DFT-r2SCAN run on (001) Rb2Zn2BeSe4 surface in Ibam (remark: may be polar) finished: surface energy γ = 0.99 J/m2
DFT-r2SCAN run on (131) ordered Hf1.5Ti0.5N surface in Amm2 finished: surface energy γ = 2.44 J/m2
DFT-r2SCAN run on NaTh2Ga2Ge2N2 in P-3m1, (0001) surface finished: surface energy γ = 0.26 J/m2
DFT-r2SCAN run on (010) Sr4AgTa3O12 surface in P21/c, terminated at a different atomic plane (remark: perhaps lowered by a distortion) finished: surface energy γ = 0.70 J/m2
r2SCAN+rVV10 run on (301) Cs2NbI4F2 surface in I4/mmm finished: surface energy γ = 0.17 J/m2
DFT-r2SCAN run on FeTiTe in F-43m, (100) surface, no spin finished: surface energy γ = 1.94 J/m2
r2SCAN+U run on (100) RhTiVO6 surface in P42nm finished: surface energy γ = 1.18 J/m2
DFT-r2SCAN run on (001) Nb3Re2Sb2 surface in I4/mmm finished: surface energy γ = 0.06 J/m2